DFT results

Formula; Space group; Case; Functional; Remark; Result
cubic Cu₃MnTe₄; No. 215; -; r²SCAN; -; "N(E) within ~0.4 eV of E_F 0.590 states/eV per atom; spin polarization around the Fermi energy 15.13 %; maximum local spin moment 3.874 μB"
rhombohedral Co₂IrSc₄; No. 166; Zn dopant on a Co site, 1 in 8; rVV10; -; N(E) within ~0.4 eV of E_F 0.598 states/eV per atom
hexagonal ZnBaSi; No. 194; Ga dopant on a Si site, 12.5% Ga; r2SCAN+SOC; -; N(E) within ~0.4 eV of E_F 0.394 states/eV per atom
TiNbN2; P2/m; neutral Nb vacancy (site 1 of 2), 24-atom cell; vdW-DF-C09; -; N(E) within ~0.4 eV of E_F 0.374 states/eV per atom
tetragonal ordered Ti₂Ge₀.₅Si₀.₅; No. 124; -; LDA; -; N(E) within ~0.4 eV of E_F 0.682 states/eV per atom
tetragonal AgPt₉V₂; No. 123; neutral antisite Ag on the Pt sublattice (site 3 of 4), 24-atom cell; PBEsol; -; "N(E) within ~0.4 eV of E_F 0.939 states/eV per atom; spin polarization around the Fermi energy 29.41 %; net μ_spin per cell 2.006 μB; maximum local spin moment 0.803 μB"
orthorhombic AuSr₂Ge₃; No. 69; neutral Ge vacancy (site 2 of 2), 24-atom cell; HSE06; -; N(E) within ~0.4 eV of E_F 0.242 states/eV per atom
tetragonal Rh₄YLaSi₄; No. 123; neutral Y vacancy, 40-atom cell; HSE06; -; N(E) within ~0.4 eV of E_F 0.318 states/eV per atom
GaMo₂C MAX phase; No. 194; F dopant on a C site, 1 in 8; PBEsol; -; N(E) within ~0.4 eV of E_F 0.602 states/eV per atom
orthorhombic Al₄Cu₃PdLa₂; No. 21; Ag dopant on a Cu site (4-fold site), 1 in 9; r²SCAN; -; N(E) within ~0.4 eV of E_F 0.602 states/eV per atom
trigonal TiCr₄Se₈; No. 164; Bi dopant on a Se site (4-fold site), 1 in 16; PBEsol; -; "N(E) within ~0.4 eV of E_F 0.488 states/eV per atom; spin polarization around the Fermi energy 28.62 %; net μ_spin per cell 21.21 μB; maximum local spin moment 2.743 μB"
monoclinic Ni₈YLa₃; No. 8; -; r2SCAN+SOC; -; N(E) within ~0.4 eV of E_F 0.618 states/eV per atom
orthorhombic YB; No. 63; neutral H at an interstitial site, 36-atom cell; vdW-DF3-opt2; -; N(E) within ~0.4 eV of E_F 0.663 states/eV per atom
monoclinic SnHfS₃Te; No. 8; neutral S vacancy (site 6 of 6), 24-atom cell; HLE17; -; N(E) within ~0.4 eV of E_F 0.348 states/eV per atom
Au2In; Cmc21; Cd substituting for In, 1 in 12; EV93; -; N(E) within ~0.4 eV of E_F 0.295 states/eV per atom
orthorhombic SnAg₂Ba₅; No. 69; -; HSEsol; -; N(E) within ~0.4 eV of E_F 0.754 states/eV per atom
tetragonal RhCaSi; No. 129; As dopant on a Si site, 1 in 8; optB86b-vdW; -; N(E) within ~0.4 eV of E_F 0.531 states/eV per atom
W3Si5C8; Pm; -; r²SCAN; -; N(E) within ~0.4 eV of E_F 0.336 states/eV per atom
CsCl-type AgLa; -; Pd dopant on an Ag site, 1 in 16; r2SCAN+SOC; -; N(E) within ~0.4 eV of E_F 0.954 states/eV per atom
triclinic GeCr₂VSe₂S₄; No. 1; -; r²SCAN; -; "N(E) within ~0.4 eV of E_F 0.286 states/eV per atom; spin polarization around the Fermi energy 41.41 %; maximum local spin moment 2.990 μB"
Ti5Ir6Zn; C2/m; -; HSE03; -; N(E) within ~0.4 eV of E_F 0.480 states/eV per atom
rhombohedral CrMo₇; No. 166; neutral Mo vacancy (site 1 of 3), 32-atom cell; HSE03; -; N(E) within ~0.4 eV of E_F 0.520 states/eV per atom
cubic IrFeMn₂; No. 225; -; r²SCAN; -; "N(E) within ~0.4 eV of E_F 0.661 states/eV per atom; spin polarization around the Fermi energy 89.37 %; maximum local spin moment 3.526 μB; formation energy referenced to the Fm3̄m phases of Fe₃Ir and Mn₃Ir 75.14 meV per atom"
orthorhombic BiInMg; No. 62; -; WC; doubtful; N(E) within ~0.4 eV of E_F 0.216 states/eV per atom